First-principles data

HSE06 ΔSCF on r2SCAN+rVV10 geometries run on hydroxylated m-ZrO2(-111) slab with 4.5 bridge-bonded OH per nm² of surface, surface Zr atom (bonded to 6 O, and to N of the adsorbate; 1.5 Å below the adsorbate-free surface's top heavy atom; one of 2 alike) beside the adsorbed product of the step O-H* + Hf(NMe2)4 → O-Hf(NMe2)3* + HNMe2, coverage 0.75 per nm² (remark: its lab check passed, but had no case like this; its calibration, in a metal, may not carry over; the product may have lower forms; less sure for a transition metal in a compound) finished: core-level Zr 3d5/2 binding energy (from the vacuum level of the adsorbate-free surface, calibrated to one measured line) = 186.07 eV